compound & symmetry & theory & result \\
\hline
cubic Sr$_3$MgGe$_2$ & Pn$\bar{3}$m, #224 & HSE06 & computed electronic band gap 0.0 eV \\
CdZn$_2$MgTeSSe$_2$ & Pm, no. 6 & HSE06 & ΔE$_f$ -0.9 eV per atom \\
cubic Mg$_6$SnO$_8$ & Fm$\bar{3}$m, #225 & PBEsol & total (electronic + ionic) dielectric constant 10 \\
triclinic SnPbCl$_4$ & P$\bar{1}$, #2 & r2SCAN & ε$_∞$ (isotropic average) 4.024; mean long-wavelength refractive index 2.006 \\